Formula; Symmetry; System; Theory; Energy of defect formation with the Fermi level at the gap centre [eV]
LiBeN2H5F4 (lithium hydrazinium fluoroberyllate); Pna21; S_F, 4a position, fractional coordinates 0.2, 0.89, 0.8, equilibrated with the crystal's decomposition phases; r2SCAN with HSE06 band edges; 1.70